Simulation summary

When an N atom (bonded to 2 C and Si, and to Si of the surface) of intact adsorbed SiH2(NEt2)2 on dehydrated amorphous SiO₂ with strained, exposed Si sites and 1.4 free OH/nm² (areal coverage of 0.69 per square nanometer) is calculated with r²SCAN ΔSCF on r²SCAN+rVV10 geometries (remark: its lab check passed, but had no case like this; one small patch, and a learned potential made the glass; the surface is metastable, as it has a lower form; at best metastable, as a reacted form is lower), the N 1s BE (vs. E_vac of the adsorbate-free surface, one-point calibration to experiment) is 405.86 eV.

When a surface N atom (bonded to H and Si, and to N of the adsorbate; level with the adsorbate-free surface's top heavy atom) beside reacted atomic N (turned into NH (with H from the slab, on N)) on β-Si3N4(0001) with 6.0 NH2 and 6.0 NH per nm² (coverage 0.67 per nm²) is calculated with PBEsol ΔSCF on r²SCAN+rVV10 geometries (remark: its lab check passed, but had no case like this; other products may be lower), the N 1s BE (vs. E_vac of the adsorbate-free surface, one-point calibration to experiment) is 403.38 eV and the EB(N 1s) − EB(substrate N 1s) is 2.82 eV.